DFT results

WCl6(gas) + 2 NH3(gas) → W(solid) + N2(gas) + 6 HCl(gas); optB88-vdW//rev-vdW-DF2 (remark: this method missed its lab check, putting depositions too far uphill); electronic reaction energy: 3.23 eV; reaction free energy with each gas at 1 bar (200 °C): -0.05 eV; reaction free energy with each gas at 1 bar (300 °C): -0.60 eV; reaction free energy with each gas at 1 bar (400 °C): -1.16 eV